Calculated properties

According to DD-r²SCANH with spin-orbit coupling, trigonal CuScS₂ (P3m1) has an energy by which the lowest direct gap exceeds the band gap with the DD-r2SCANH functional of 0.71 eV.